| Compound | Space group | Case | Functional | Remark | Result |
|---|---|---|---|---|---|
| hexagonal titanium (Ti) | P6$_{3}$/mmc | chlorine in an interstitial position ($\mathrm{Cl_{i}}$), 1 bar Cl$_{2}$ atmosphere, in the absence of compound formation | DFT-r2SCAN | not checked against measurements; beyond the dilute limit, so only a formal value | log10 of the solubility in Cl atoms per host atom (100 °C) 3.7; log10 of the solubility in Cl atoms per host atom (400 °C) -0.2; log10 of the solubility in Cl atoms per host atom (800 °C) -1.9 |
| SiH$_{2}$I on Mo$_{3}$Si(110) with Si termination and an I precoverage of 5.9 per nm² | - | periodic surface cell of 1.35 square nanometres | r2SCAN+rVV10//rev-vdW-DF2 | the same calculation in rev-vdW-DF2 missed its lab check on clean surfaces; an adsorbed state may be short-lived | change in adsorption energy from the clean surface (positive if weaker) 1.65 eV |
| a shorted capacitor of wurtzite Al0.67Sc0.33N (0001) between Ti-ended TiN(111) electrodes | - | 8 cation planes thick, ordered alloy with zigzag chains of the rarer cation, rock-salt TiN strained to fit the film, abrupt single-domain model, with 1 N removed and 1 O added for each outermost cation at its top interface, polarized away from the top interface | PBEsol on r2SCAN+rVV10 geometries | the same calculation in HSE06 missed its lab check; the electrode is strained by up to 5.6% | electron barrier (interface that the polarization points away from) 0.83 eV; electron barrier (interface that the polarization points toward) 1.49 eV; hole barrier (interface that the polarization points away from) 2.08 eV; hole barrier (interface that the polarization points toward) 1.43 eV |
| alpha-quartz silicon(IV) oxide | - | aluminum–sulfur defect pair ($\mathrm{Al_{Si}}$–$\mathrm{S_{O}}$), charge +3, C1 symmetry, local vibrational mode: the only one, mainly a stretch of O-S, in a phonon gap | HSE06 at r2SCAN's lattice | its lab check passed, but had no case like this; the structure may be metastable in r2SCAN | harmonic wavenumber 951 cm-1 |
| unfunctionalized TiN(100) | - | ordered monolayer of the amine C10H6F17N (R-NH2 → RNH2*, R = 1H,1H,2H,2H-perfluorodecyl), packing density 2.8 molecules/nm², 1 per supercell | rev-vdW-DF2 | this kind of calculation missed its lab check | monolayer thickness (from the uncoated surface's top atom to the molecules', not counting H) 12.4 Å |
| reaction Ir(EtCp)* + H* → Ir* + EtCpH* on Ir(100) | - | EtCpH: 1-ethylcyclopentadiene | rev-vdW-DF2 | this method missed its lab check; only an estimate, as no saddle converged | activation barrier from the separately adsorbed reactants 3.07 eV |
| bare Ru(0001) surface | - | band of the Ru-O stretch of O bonded to Ru (one mode per cell) at the reacting site after the step RuO4 → RuO3* + O*, slab model with a cell area of 1.0 nm² | r2SCAN+rVV10 | the product may have lower forms | mean length of the stretching bonds 1.669 Å; Cartesian force constant between the bond's two atoms (along the bond) 43.1 eV/Å² |
| Ho-doped monoclinic Hf$_{0.5}$Zr$_{0.5}$O$_{2}$ (P21/c) with Ho on 18.8% of cation sites and charge-compensating vacancies on 4.69% of O sites | - | zero external stress, random alloy modelled by one Hf$_{13}$Zr$_{13}$Ho$_{6}$O$_{61}$ SQS | DFT-HSE06 | not checked against measurements; 4f levels left out | theoretical band gap (counting any defect levels) 5.28 eV |
| (100)-oriented MgO with a clean surface | - | ligand transfer O* + CF4 → O-CF3* + F*, which hands F to a top Mg atom (originally bonded to 5 O), in-plane supercell area: 1.41 nm2 | HSE06-D3(BJ)//r2SCAN+rVV10 | not checked against measurements | activation barrier (from the adsorbed state) 2.61 eV; transition-state energy (relative to the separated reactants) 2.38 eV; reverse barrier 2.90 eV; overall barrier (largest rise from any state to a later one) 2.61 eV |
| isolated Ni_ad on Pt(111) (biaxial tension, ε = 1.5%) | - | - | r2SCAN+rVV10 | not checked against measurements; the slab's magnetism may be an artefact | hopping diffusion barrier in the easiest direction 0.245 eV |
| CO adsorbed on Ge(110), with one H on each top Ge atom | - | coverage 0.74 per nm², intact | r2SCAN+rVV10 | - | shortest nonbonded distance from adsorbate C to surface Ge 3.76 Å; largest change in C-O bond length on adsorption 0.000 Å |
| alpha-gallium mononitride | - | calcium–vacancy defect pair ($\mathrm{Ca_{Ga}}$–$\mathrm{V_{Ga}}$), spin state with total moment 1 μB for defect charge +1 and 0 μB for defect charge 0 | HISS | the same atoms are lower as another defect; such barriers missed their lab check, and real ones can be far lower | classical capture barrier from the configuration-coordinate curves (electron capture at charge +1) 1.22 eV; Marcus capture barrier (electron capture at charge +1) 1.19 eV; Marcus capture barrier (hole capture at charge 0) 0.12 eV |